First-principles data

rorisite (CaFCl) (P4/nmm), ε$_{biax}$ = +2.4% in the (001) plane by HSE06 hybrid DFT → lowest ω$_{opt}$(Γ) (< 0 if imaginary) 114.5 cm⁻¹
Cr$_{6}$AlP (Pm$\bar{3}$) by SevenNet-l3i5 (machine-learned potential) → polycrystalline longitudinal elastic wave velocity v$_{l}$ 7.434 km s⁻¹, transverse acoustic velocity v$_{T}$ in polycrystalline form 3.246 km s⁻¹, θ$_{D}$^el 482.6 K
n-decane (C$_{10}$H$_{22}$) by HSE06+D3(BJ) → computed direct gap E$_{g}$,dir 8.103 eV
PtPd$_{2}$Ga (P4/mmm) by HSE06 hybrid DFT (remark: doubtful: it includes the strain energy of another functional's geometry) → ΔH$_{f}$ -0.59 eV/atom
AuSbO$_{2}$ (C2/m) by GGA-PBEsol → atomic volume 16.9 Å³/atom
C6Br6 (P21/c), on the lattice of C6I6 by optB88-vdW → electron effective mass m* 0.74 m_e
C$_{4}$H$_{12}$Br$_{6}$O$_{4}$Ta$_{2}$ (P$\bar{1}$) by HSE06+D3(BJ) → lowest ω$_{opt}$(Γ) (< 0 if imaginary) 27.92 cm⁻¹
Co$_{2}$Ag$_{3}$Al$_{3}$ (P4/mmm), P = 7.5 GPa by HSEsol → electronic density of states near the Fermi level (within about 0.2 eV) 0.259 states/eV per atom, spin polarization around the Fermi energy -14.51 %, maximum site-projected spin moment 1.477 μ_B